tetragonal FeMn2PtNi4 [P4mm] was studied in PBE, where its volume equals 12.4 A^3/atom.